Relaxed structures from a DFT study of SiCl4 adsorbed on Si-terminated tetragonal WSi2(112) precovered with 6.4 Br per nm²

They can include metastable forms and reference structures, such as a clean host or a free molecule. Learned potentials proposed many of the starting structures, and made any amorphous part.

A slab (Br8Cl4Si61W24), relaxed in rev-vdW-DF2 with the first 48 atoms held:
97
Lattice="12.8777 0 0 -3.2607 9.6582 0 0 0 30" pbc="T T F"
Si 3.079 3.092 6
Si 9.518 3.092 6
Si -0.154 6.311 6
Si 6.285 6.311 6
Si 3.051 9.531 6
Si 9.49 9.531 6
Si 5.51 2.3 6.67
Si 11.949 2.3 6.67
Si 2.276 5.519 6.67
Si 8.715 5.519 6.67
Si -0.957 8.739 6.67
Si 5.482 8.739 6.67
W 1.479 1.485 7.321
W 7.918 1.485 7.321
W 4.685 4.705 7.321
W 11.124 4.705 7.321
W 1.451 7.924 7.321
W 7.89 7.924 7.321
Si 3.887 0.671 7.973
Si 10.326 0.671 7.973
Si 0.654 3.89 7.973
Si 7.093 3.89 7.973
Si 3.86 7.109 7.973
Si 10.299 7.109 7.973
Si 3.085 3.098 8.643
Si 9.524 3.098 8.643
Si -0.148 6.317 8.643
Si 6.29 6.317 8.643
Si 3.057 9.537 8.643
Si 9.496 9.537 8.643
W 5.493 2.283 9.294
W 11.932 2.283 9.294
W 2.26 5.503 9.294
W 8.699 5.503 9.294
W -0.973 8.722 9.294
W 5.465 8.722 9.294
Si 1.462 1.468 9.946
Si 7.901 1.468 9.946
Si 4.668 4.688 9.946
Si 11.107 4.688 9.946
Si 1.435 7.907 9.946
Si 7.874 7.907 9.946
Si 3.893 0.676 10.616
Si 10.332 0.676 10.616
Si 0.66 3.896 10.616
Si 7.099 3.896 10.616
Si 3.866 7.115 10.616
Si 10.304 7.115 10.616
W 9.482 9.527 11.238
W 3.071 3.088 11.271
W 9.524 3.091 11.26
W -0.157 6.302 11.286
W 6.288 6.31 11.259
W 3.05 9.535 11.255
Si 5.519 2.289 11.877
Si 11.891 2.343 11.88
Si 2.27 5.518 11.881
Si 8.726 5.5 11.897
Si 5.485 8.73 11.878
Si -1.004 8.713 12.086
Si 1.576 1.415 12.632
Si 7.88 7.918 12.641
Si 1.459 7.951 12.715
Si 7.908 1.46 12.762
Si 4.698 4.686 12.765
Si 11.11 4.663 12.84
W 7.118 3.897 13.126
W 3.892 7.125 13.126
W 3.981 0.735 13.194
W 10.328 0.657 13.163
W 0.71 3.916 13.218
W 10.251 7.108 13.225
Si 3.12 3.066 13.844
Si 0.028 6.248 13.821
Si 3.061 9.478 13.845
Si 9.503 2.998 13.903
Si 6.269 6.287 13.861
Si -0.327 1.631 14.066
Si 5.675 2.328 14.489
Si 2.652 5.393 14.491
Si 8.74 5.444 14.526
Si 5.454 8.814 14.501
Si 9.081 9.015 14.488
Si -1.277 7.563 15.233
Br -0.145 9.606 15.619
Br 0.026 3.19 15.81
Br 5.622 2.296 16.748
Br 2.637 5.463 16.75
Br 5.19 8.785 16.75
Br 8.485 5.187 16.764
Br 8.862 9.011 16.764
Br -1.078 6.687 17.273
Cl 2.148 2.044 18.677
Cl 1.079 9.282 19.323
Si 2.707 0.62 20.024
Cl -2.09 8.97 20.297
Cl 3.167 1.51 21.795

A slab (Br8Cl4Si61W24), relaxed in rev-vdW-DF2 with the first 48 atoms held:
97
Lattice="12.8777 0 0 -3.2607 9.6582 0 0 0 30" pbc="T T F"
Si 3.079 3.092 6
Si 9.518 3.092 6
Si -0.154 6.311 6
Si 6.285 6.311 6
Si 3.051 9.531 6
Si 9.49 9.531 6
Si 5.51 2.3 6.67
Si 11.949 2.3 6.67
Si 2.276 5.519 6.67
Si 8.715 5.519 6.67
Si -0.957 8.739 6.67
Si 5.482 8.739 6.67
W 1.479 1.485 7.321
W 7.918 1.485 7.321
W 4.685 4.705 7.321
W 11.124 4.705 7.321
W 1.451 7.924 7.321
W 7.89 7.924 7.321
Si 3.887 0.671 7.973
Si 10.326 0.671 7.973
Si 0.654 3.89 7.973
Si 7.093 3.89 7.973
Si 3.86 7.109 7.973
Si 10.299 7.109 7.973
Si 3.085 3.098 8.643
Si 9.524 3.098 8.643
Si -0.148 6.317 8.643
Si 6.29 6.317 8.643
Si 3.057 9.537 8.643
Si 9.496 9.537 8.643
W 5.493 2.283 9.294
W 11.932 2.283 9.294
W 2.26 5.503 9.294
W 8.699 5.503 9.294
W -0.973 8.722 9.294
W 5.465 8.722 9.294
Si 1.462 1.468 9.946
Si 7.901 1.468 9.946
Si 4.668 4.688 9.946
Si 11.107 4.688 9.946
Si 1.435 7.907 9.946
Si 7.874 7.907 9.946
Si 3.893 0.676 10.616
Si 10.332 0.676 10.616
Si 0.66 3.896 10.616
Si 7.099 3.896 10.616
Si 3.866 7.115 10.616
Si 10.304 7.115 10.616
W 9.482 9.527 11.238
W 3.071 3.088 11.271
W 9.524 3.091 11.26
W -0.157 6.302 11.286
W 6.288 6.31 11.259
W 3.05 9.535 11.255
Si 5.52 2.289 11.877
Si 11.891 2.343 11.88
Si 2.27 5.518 11.881
Si 8.726 5.5 11.897
Si 5.485 8.73 11.879
Si -1.004 8.713 12.086
Si 1.576 1.415 12.632
Si 7.88 7.918 12.641
Si 1.459 7.951 12.715
Si 7.908 1.46 12.762
Si 4.698 4.686 12.765
Si 11.11 4.663 12.84
W 7.118 3.897 13.125
W 3.892 7.125 13.126
W 3.981 0.735 13.194
W 10.328 0.657 13.163
W 0.71 3.916 13.218
W 10.251 7.108 13.225
Si 3.12 3.066 13.844
Si 0.028 6.248 13.821
Si 3.061 9.478 13.845
Si 9.503 2.998 13.903
Si 6.269 6.287 13.861
Si -0.327 1.631 14.066
Si 5.674 2.329 14.489
Si 2.652 5.393 14.491
Si 8.74 5.444 14.526
Si 5.454 8.815 14.501
Si 9.081 9.014 14.488
Si -1.277 7.563 15.233
Br -0.144 9.605 15.618
Br 0.026 3.19 15.81
Br 5.623 2.297 16.748
Br 5.189 8.786 16.75
Br 8.485 5.187 16.764
Br 2.636 5.461 16.75
Br 8.862 9.011 16.765
Br -1.079 6.689 17.274
Cl 2.144 2.009 18.663
Cl 1.109 9.275 19.301
Si 2.743 0.61 20.019
Cl -2.037 8.952 20.341
Cl 3.232 1.532 21.766

A slab (Br8Cl4Si61W24), relaxed in rev-vdW-DF2 with the first 48 atoms held:
97
Lattice="12.8777 0 0 -3.2607 9.6582 0 0 0 30" pbc="T T F"
Si 3.079 3.092 6
Si 9.518 3.092 6
Si -0.154 6.311 6
Si 6.285 6.311 6
Si 3.051 9.531 6
Si 9.49 9.531 6
Si 5.51 2.3 6.67
Si 11.949 2.3 6.67
Si 2.276 5.519 6.67
Si 8.715 5.519 6.67
Si -0.957 8.739 6.67
Si 5.482 8.739 6.67
W 1.479 1.485 7.321
W 7.918 1.485 7.321
W 4.685 4.705 7.321
W 11.124 4.705 7.321
W 1.451 7.924 7.321
W 7.89 7.924 7.321
Si 3.887 0.671 7.973
Si 10.326 0.671 7.973
Si 0.654 3.89 7.973
Si 7.093 3.89 7.973
Si 3.86 7.109 7.973
Si 10.299 7.109 7.973
Si 3.085 3.098 8.643
Si 9.524 3.098 8.643
Si -0.148 6.317 8.643
Si 6.29 6.317 8.643
Si 3.057 9.537 8.643
Si 9.496 9.537 8.643
W 5.493 2.283 9.294
W 11.932 2.283 9.294
W 2.26 5.503 9.294
W 8.699 5.503 9.294
W -0.973 8.722 9.294
W 5.465 8.722 9.294
Si 1.462 1.468 9.946
Si 7.901 1.468 9.946
Si 4.668 4.688 9.946
Si 11.107 4.688 9.946
Si 1.435 7.907 9.946
Si 7.874 7.907 9.946
Si 3.893 0.676 10.616
Si 10.332 0.676 10.616
Si 0.66 3.896 10.616
Si 7.099 3.896 10.616
Si 3.866 7.115 10.616
Si 10.304 7.115 10.616
W 3.083 3.079 11.27
W 9.529 3.08 11.312
W -0.168 6.322 11.297
W 6.281 6.316 11.258
W 3.05 9.541 11.26
W 9.49 9.53 11.271
Si 5.511 2.288 11.873
Si 2.268 5.536 11.871
Si 8.715 5.521 11.887
Si 5.477 8.747 11.867
Si 11.932 2.292 11.991
Si -0.964 8.71 12.06
Si 1.548 1.419 12.601
Si 4.654 4.69 12.712
Si 1.446 7.934 12.721
Si 7.835 7.91 12.707
Si 7.891 1.477 12.772
Si 11.181 4.72 12.786
W 0.732 3.892 13.142
W 7.06 3.928 13.119
W 3.877 7.124 13.133
W 10.314 0.614 13.168
W 3.982 0.734 13.198
W 10.242 7.152 13.204
Si 9.364 3.452 13.845
Si 3.072 9.475 13.838
Si 3.102 3.068 13.852
Si 0.035 6.189 13.897
Si 6.206 6.264 13.851
Si 9.409 9.503 13.877
Si 5.635 2.37 14.487
Si 2.593 5.382 14.5
Si 5.531 8.674 14.478
Si 8.517 5.8 14.551
Si 0.274 2.057 14.712
Si -1.317 7.603 15.215
Br 10.131 2.029 15.516
Br 0.033 9.505 15.619
Br 5.691 2.257 16.747
Br 5.461 8.606 16.748
Br 2.544 5.408 16.756
Br 8.226 5.544 16.785
Br 0.601 1.89 16.947
Br -1.329 6.877 17.326
Cl 5.356 5.74 19.328
Cl 3.418 3.075 19.781
Cl 6.695 2.864 20.317
Si 5.061 4.073 20.455
Cl 4.776 4.604 22.4

A slab (Br8Cl4Si61W24), relaxed in rev-vdW-DF2 with the first 48 atoms held:
97
Lattice="12.8777 0 0 -3.2607 9.6582 0 0 0 30" pbc="T T F"
Si 3.079 3.092 6
Si 9.518 3.092 6
Si -0.154 6.311 6
Si 6.285 6.311 6
Si 3.051 9.531 6
Si 9.49 9.531 6
Si 5.51 2.3 6.67
Si 11.949 2.3 6.67
Si 2.276 5.519 6.67
Si 8.715 5.519 6.67
Si -0.957 8.739 6.67
Si 5.482 8.739 6.67
W 1.479 1.485 7.321
W 7.918 1.485 7.321
W 4.685 4.705 7.321
W 11.124 4.705 7.321
W 1.451 7.924 7.321
W 7.89 7.924 7.321
Si 3.887 0.671 7.973
Si 10.326 0.671 7.973
Si 0.654 3.89 7.973
Si 7.093 3.89 7.973
Si 3.86 7.109 7.973
Si 10.299 7.109 7.973
Si 3.085 3.098 8.643
Si 9.524 3.098 8.643
Si -0.148 6.317 8.643
Si 6.29 6.317 8.643
Si 3.057 9.537 8.643
Si 9.496 9.537 8.643
W 5.493 2.283 9.294
W 11.932 2.283 9.294
W 2.26 5.503 9.294
W 8.699 5.503 9.294
W -0.973 8.722 9.294
W 5.465 8.722 9.294
Si 1.462 1.468 9.946
Si 7.901 1.468 9.946
Si 4.668 4.688 9.946
Si 11.107 4.688 9.946
Si 1.435 7.907 9.946
Si 7.874 7.907 9.946
Si 3.893 0.676 10.616
Si 10.332 0.676 10.616
Si 0.66 3.896 10.616
Si 7.099 3.896 10.616
Si 3.866 7.115 10.616
Si 10.304 7.115 10.616
W 3.083 3.079 11.27
W 9.529 3.08 11.312
W -0.168 6.322 11.297
W 6.281 6.316 11.258
W 3.05 9.541 11.26
W 9.49 9.53 11.271
Si 5.511 2.288 11.873
Si 2.268 5.536 11.871
Si 8.715 5.521 11.887
Si 5.476 8.747 11.867
Si 11.932 2.292 11.991
Si -0.964 8.71 12.061
Si 1.548 1.419 12.601
Si 4.654 4.69 12.713
Si 1.446 7.933 12.721
Si 7.835 7.91 12.707
Si 7.891 1.476 12.772
Si 11.181 4.719 12.786
W 0.732 3.892 13.142
W 7.06 3.928 13.119
W 3.876 7.124 13.133
W 10.314 0.613 13.168
W 3.982 0.734 13.198
W 10.242 7.152 13.204
Si 9.364 3.452 13.845
Si 3.072 9.475 13.838
Si 3.102 3.068 13.853
Si 0.035 6.189 13.897
Si 6.206 6.263 13.85
Si 9.409 9.502 13.877
Si 5.638 2.366 14.487
Si 2.593 5.382 14.5
Si 5.533 8.672 14.479
Si 8.517 5.8 14.551
Si 0.272 2.057 14.711
Si -1.317 7.603 15.215
Br 10.128 2.027 15.517
Br 0.033 9.505 15.62
Br 5.702 2.249 16.746
Br 5.462 8.596 16.749
Br 2.542 5.41 16.756
Br 8.225 5.545 16.785
Br 0.597 1.888 16.946
Br -1.329 6.876 17.325
Cl 5.34 5.569 19.353
Cl 3.296 2.967 19.716
Cl 6.541 2.644 20.377
Si 4.944 3.909 20.458
Cl 4.602 4.441 22.393

A slab (Br8Si60W24), relaxed in rev-vdW-DF2 with the first 48 atoms held:
92
Lattice="12.8777 0 0 -3.2607 9.6582 0 0 0 30" pbc="T T F"
Si 3.079 3.092 6
Si 9.518 3.092 6
Si -0.154 6.311 6
Si 6.285 6.311 6
Si 3.051 9.531 6
Si 9.49 9.531 6
Si 5.51 2.3 6.67
Si 11.949 2.3 6.67
Si 2.276 5.519 6.67
Si 8.715 5.519 6.67
Si -0.957 8.739 6.67
Si 5.482 8.739 6.67
W 1.479 1.485 7.321
W 7.918 1.485 7.321
W 4.685 4.705 7.321
W 11.124 4.705 7.321
W 1.451 7.924 7.321
W 7.89 7.924 7.321
Si 3.887 0.671 7.973
Si 10.326 0.671 7.973
Si 0.654 3.89 7.973
Si 7.093 3.89 7.973
Si 3.86 7.109 7.973
Si 10.299 7.109 7.973
Si 3.085 3.098 8.643
Si 9.524 3.098 8.643
Si -0.148 6.317 8.643
Si 6.29 6.317 8.643
Si 3.057 9.537 8.643
Si 9.496 9.537 8.643
W 5.493 2.283 9.294
W 11.932 2.283 9.294
W 2.26 5.503 9.294
W 8.699 5.503 9.294
W -0.973 8.722 9.294
W 5.465 8.722 9.294
Si 1.462 1.468 9.946
Si 7.901 1.468 9.946
Si 4.668 4.688 9.946
Si 11.107 4.688 9.946
Si 1.435 7.907 9.946
Si 7.874 7.907 9.946
Si 3.893 0.676 10.616
Si 10.332 0.676 10.616
Si 0.66 3.896 10.616
Si 7.099 3.896 10.616
Si 3.866 7.115 10.616
Si 10.304 7.115 10.616
W 3.083 3.079 11.27
W 9.529 3.08 11.312
W -0.168 6.322 11.297
W 6.281 6.316 11.257
W 3.05 9.541 11.261
W 9.49 9.53 11.27
Si 5.511 2.288 11.875
Si 2.268 5.536 11.871
Si 8.714 5.521 11.887
Si 5.476 8.748 11.867
Si 11.932 2.293 11.99
Si -0.964 8.71 12.061
Si 1.547 1.419 12.601
Si 4.654 4.691 12.71
Si 1.447 7.935 12.72
Si 7.835 7.91 12.707
Si 7.891 1.477 12.772
Si 11.181 4.72 12.787
W 0.732 3.892 13.142
W 7.059 3.928 13.12
W 3.876 7.124 13.133
W 10.314 0.614 13.167
W 3.982 0.734 13.199
W 10.241 7.152 13.204
Si 9.364 3.456 13.845
Si 6.205 6.265 13.848
Si 3.072 9.477 13.839
Si 3.101 3.068 13.85
Si 0.039 6.189 13.898
Si 9.41 9.501 13.876
Si 5.63 2.374 14.492
Si 2.6 5.378 14.503
Si 5.531 8.675 14.478
Si 8.513 5.805 14.55
Si 0.27 2.056 14.71
Si -1.317 7.6 15.214
Br 10.131 2.029 15.513
Br 0.03 9.505 15.618
Br 5.464 8.598 16.744
Br 5.659 2.282 16.755
Br 2.568 5.398 16.762
Br 8.22 5.561 16.786
Br 0.594 1.886 16.943
Br -1.325 6.87 17.323
